Calculated properties

Crystal, Space group, Functional, Remark, Energy of mixing from VNbO4 and TiNbO4 in the Cmm2 structure [meV/atom]
Nb2VTiO8, #71, r²SCAN, doubtful: the cell and its end members may not have kept one structure, -20.83